Calculated properties

Task: estimate the rSCAN result for tetragonal Ta5Nb2 intermetallic [I4/mmm] (-4.5% equibiaxial strain in (001)) (remark: doubtful: the average over energy may be far from the value at the Fermi level itself, and can even change the other way).
Answer: density of states within about 0.2 eV of the Fermi level 1.277 states/eV per atom

Task: estimate the PBEsol result for Rh2Pt7 [Fmmm] (on the lattice of Co2Pt7).
Answer: density of states within about 0.2 eV of the Fermi level 1.787 states/eV per atom, shear modulus (Hill average) 107.7 GPa, Young's modulus (Hill average) 292.8 GPa, Poisson's ratio (Hill average) 0.360, longitudinal speed of sound in a polycrystal 4.905 km/s and transverse speed of sound in a polycrystal 2.295 km/s

Q: What does PBEsol give for Ni5GaP [P4/mmm]?
A: The density of states within about 0.2 eV of the Fermi level is 0.179 states/eV per atom.

Q: What does rSCAN give for tetragonal Cu2Al3 intermetallic [I4/mmm]?
A: The density of states within about 0.2 eV of the Fermi level is 0.320 states/eV per atom.

Task: estimate the HSE06 result for tetragonal Fe4IrPdSi2 (iron iridium palladium silicide) [P-4m2].
Answer: density of states within about 0.2 eV of the Fermi level 0.202 states/eV per atom, spin polarisation near the Fermi level 47.06 % and largest spin moment on one atom 3.232 μB

Q: What does WC give for Mn3Co4Ge [P4/mmm]?
A: The density of states within about 0.2 eV of the Fermi level is 0.615 states/eV per atom, the spin polarisation near the Fermi level is 85.72 % and the largest spin moment on one atom is 3.069 μB.

Q: What does HSE12s give for monoclinic Cu4AgSn intermetallic [C2]?
A: The density of states within about 0.2 eV of the Fermi level is 0.214 states/eV per atom.

Q: What does MS0 give for trigonal RuAl5 intermetallic [P-3m1]?
A: The density of states within about 0.2 eV of the Fermi level is 0.407 states/eV per atom.

Task: estimate the PBEsol result for tetragonal Ti2Rh4Ni2B (titanium rhodium nickel boride) [I4/mmm].
Answer: density of states within about 0.2 eV of the Fermi level 0.643 states/eV per atom, shear modulus (Hill average) 97.14 GPa, Young's modulus (Hill average) 257.1 GPa, elastic constant C11 405.0 GPa, elastic constant C12 157.5 GPa and elastic constant C13 178.4 GPa

Q: What does rev-vdW-DF2 give for CuNb2Se6 [C2/m]?
A: The density of states within about 0.2 eV of the Fermi level is 0.369 states/eV per atom.

Task: estimate the r2SCAN result for rhombohedral Mo2Cr3Fe intermetallic [R-3m] (remark: doubtful: a missing or small moment may come from starting with too little spin, or none).
Answer: density of states within about 0.2 eV of the Fermi level 1.343 states/eV per atom

Task: estimate the r2SCAN result for orthorhombic InB3N3P [Amm2] (pressurized to 6 GPa).
Answer: density of states within about 0.2 eV of the Fermi level 0.316 states/eV per atom

Task: estimate the r2SCAN result for rhombohedral RuCo3Ag intermetallic [R3m] (pressurized to 2 GPa).
Answer: density of states within about 0.2 eV of the Fermi level 0.781 states/eV per atom, spin polarisation near the Fermi level -33.53 % and largest spin moment on one atom 2.015 μB

Task: estimate the OFR2 result for rhombohedral Pt3CuAl3 intermetallic [R3m].
Answer: density of states within about 0.2 eV of the Fermi level 0.443 states/eV per atom

Q: What does LDA give for trigonal Zr2Ni3Si4 (zirconium nickel silicide) [P-3m1] (remark: doubtful: the average over energy may be far from the value at the Fermi level itself, and can even change the other way)?
A: The density of states within about 0.2 eV of the Fermi level is 0.419 states/eV per atom.

Task: estimate the HISS result for orthorhombic ZrNbCN [Pmma] (+0.5% equibiaxial strain in (001)).
Answer: density of states within about 0.2 eV of the Fermi level 0.162 states/eV per atom

Task: estimate the BEEF-vdW result for trigonal Ru2Co5Ni3 intermetallic [P3m1].
Answer: density of states within about 0.2 eV of the Fermi level 1.203 states/eV per atom, spin polarisation near the Fermi level -38.27 % and largest spin moment on one atom 1.766 μB

Task: estimate the SCAN result for orthorhombic Sc5P4Se [Immm].
Answer: density of states within about 0.2 eV of the Fermi level 0.180 states/eV per atom

Task: estimate the rev-vdW-DF2 result for TcPt3O6 [Cmmm] (+3% biaxial strain in the (010) plane).
Answer: density of states within about 0.2 eV of the Fermi level 0.453 states/eV per atom, energy relative to the unstrained cell 21.06 meV/atom and mean in-plane stress, positive in tension 9.828 GPa

Task: estimate the PBEsol result for MoO3 [P6/mmm].
Answer: density of states within about 0.2 eV of the Fermi level 0.166 states/eV per atom and mean Fermi velocity 6.365 10⁵ m/s

Task: estimate the AM05 result for tetragonal MnCo2Al3 intermetallic [P4/mmm].
Answer: density of states within about 0.2 eV of the Fermi level 0.512 states/eV per atom, spin polarisation near the Fermi level -18.79 % and largest spin moment on one atom 1.938 μB

Q: What does PBEsol give for Cu2CdGeSe2Te2 [Fmm2]?
A: The density of states within about 0.2 eV of the Fermi level is 0.069 states/eV per atom.

Task: estimate the LDA result for monoclinic CoCu2Al4 intermetallic [C2/m] (+3% equibiaxial strain in (001)).
Answer: density of states within about 0.2 eV of the Fermi level 0.520 states/eV per atom

Q: What does r2SCAN give for hexagonal ZrAuSn intermetallic [P-6m2]?
A: The density of states within about 0.2 eV of the Fermi level is 0.518 states/eV per atom and the energy relative to the Pnma structure is 24.98 meV/atom.

Task: estimate the r2SCAN+SOC result for SrMgSb [I4/mmm] (on the lattice of CaMgSb).
Answer: density of states within about 0.2 eV of the Fermi level 0.230 states/eV per atom

Q: What does HSE06 give for Zn2InP2 [I4/mmm]?
A: The density of states within about 0.2 eV of the Fermi level is 0.350 states/eV per atom.

Task: estimate the LDA result for trigonal NbSn2SSe5 [P3m1].
Answer: density of states within about 0.2 eV of the Fermi level 0.297 states/eV per atom

Task: estimate the vdW-DF2 result for perovskite SrVO3 (+2.25% shear, axes [110] and [001]).
Answer: density of states within about 0.2 eV of the Fermi level 0.402 states/eV per atom, spin polarisation near the Fermi level 47.15 %, largest spin moment on one atom 0.775 μB, energy relative to the unstrained cell 2.190 meV/atom and shear stress 2.483 GPa

Task: estimate the rSCAN result for rhombohedral BaCa2Zn2Ga2 intermetallic [R-3m].
Answer: density of states within about 0.2 eV of the Fermi level 0.407 states/eV per atom

Task: estimate the BLYP result for Zr3Ti3GaBi2 [P-62m] (+0.8% biaxial strain in the (0001) plane).
Answer: density of states within about 0.2 eV of the Fermi level 0.372 states/eV per atom

Task: estimate the PBEsol result for Ta4Nb3W [P4/mmm] (+1.6% uniaxial strain along [100], other dimensions held).
Answer: density of states within about 0.2 eV of the Fermi level 1.250 states/eV per atom, energy relative to the unstrained cell 4.059 meV/atom and uniaxial stress, positive in tension 4.630 GPa

Q: What does BEEF-vdW give for orthorhombic Fe5Zn intermetallic [Cmmm]?
A: The density of states within about 0.2 eV of the Fermi level is 0.728 states/eV per atom, the spin polarisation near the Fermi level is -7.52 % and the largest spin moment on one atom is 2.356 μB.